Al6Cu6Tb (Immm, #71) by r2SCAN, from the optical spectrum -> ħω_p (Drude) 5.48 eV
CoN4Ti6 (Cmcm, #63) by r2SCAN+rVV10, from the optical spectrum -> ħω_p (Drude) 3.23 eV
N5Sc4Ti (I4/mmm, #139) by r2SCAN+rVV10, from the optical spectrum -> ħω_p (Drude) 3.58 eV
Ba2ZnIn7 (P-4m2) by r2SCAN+rVV10, from the optical spectrum -> ħω_p (Drude) 3.97 eV
AuHgLu2 (Fm-3m, #225) by r2SCAN, from the optical spectrum -> ħω_p (Drude) 5.87 eV
B3Ge2Ni8 (Pmmn, #59) by r2SCAN+rVV10, from the optical spectrum -> ħω_p (Drude) 2.85 eV
TiCuGeAs (P4/nmm) by r2SCAN, from the optical spectrum -> ħω_p (Drude) 2.85 eV
RuTi5 (P4/mmm, #123) by r2SCAN, from the optical spectrum -> ħω_p (Drude) 3.68 eV
GaNi6Ti (P4/mmm, #123) by r2SCAN, from the optical spectrum -> ħω_p (Drude) 3.11 eV
Fe7Ga (I4/mmm, #139) by r2SCAN+rVV10, from the optical spectrum -> ħω_p (Drude) 4.64 eV
GeNi2Zn2 (P-3m1, #164) by r2SCAN, from the optical spectrum -> ħω_p (Drude) 6.16 eV
Bi3Ca9N2 (P-3m1, #164) by r2SCAN, from the optical spectrum -> ħω_p (Drude) 2.11 eV
Ta4N5 (I4/m) by r2SCAN+rVV10, from the optical spectrum -> ħω_p (Drude) 5.38 eV
O2SrY2 (I4/mmm, #139) by r2SCAN+rVV10, from the optical spectrum -> ħω_p (Drude) 2.44 eV
NiSi2Sm3 (Pnma, #62) by r2SCAN, from the optical spectrum -> ħω_p (Drude) 1.38 eV
AlMgY3 (Cmcm, #63), wavelength: 555, thickness: 200 by PBEsol, from the optical spectrum -> ħω_p (Drude) 2.10 eV
FeMnSn4 (I422, #97) by r2SCAN, from the optical spectrum -> ħω_p (Drude) 3.02 eV
SrIn2Sn2 (P-3m1) by r2SCAN+rVV10, from the optical spectrum -> ħω_p (Drude) 2.53 eV
BaCu2Sn2 (C2/m) by r2SCAN+rVV10, from the optical spectrum -> ħω_p (Drude) 4.10 eV
Ir2Mn (Cm, #8) by r2SCAN, from the optical spectrum -> ħω_p (Drude) 3.53 eV
Te4Ti5 (I4/m, #87) by r2SCAN+rVV10, from the optical spectrum -> ħω_p (Drude) 1.27 eV
LiO4Sc3 (I4/mmm, #139) by r2SCAN, from the optical spectrum -> ħω_p (Drude) 5.10 eV
L21 AlCo2Fe by r2SCAN, from the optical spectrum -> ħω_p (Drude) 5.74 eV
CuCo2S4 (Fd-3m), wavelength: 248, thickness: 10 by r2SCAN, from the optical spectrum -> ħω_p (Drude) 2.53 eV